DFT results

Within DFT (PBEsol), tetragonal La2Ir3CuZn4 (space group P-4m2) is found to have a mean atomic volume of 17.9 Å3/atom.

In experiments on unstrained Ga2Te5 (tetragonal, I4/m), the density is 5.85 g/cm³ (single crystal, directly measured density). Within HSE06+D3, Ga2Te5 (space group Cmc21) (+0.8% uniaxial strain along [100]) is found to have a length of lattice vector a of 4.182 Å, a length of lattice vector b of 16.12 Å, a c of 13.61 Å, a volumetric mass density of 5.627 g/cm^3, a mean nearest-neighbour distance of 2.662 Å and a shortest Ga–neighbor distance in the first coordination shell of 2.568 Å.

Within HSE06 hybrid DFT, Sr2W3O8 (space group C2/m) (-3.6% biaxial strain in the (010) plane) (remark: doubtful) is found to have a calculated lowest direct band-gap energy E_dir of 0.295 eV.

Within GFN1-xTB (tight binding), trigonal Nb3TeS5 (space group P31m) (remark: doubtful: it relaxed to a cell whose proportions differ from the given one's by over 8%) is found to have a lowest ω_opt(Γ) (< 0 if imaginary) of -57.58 cm^-1.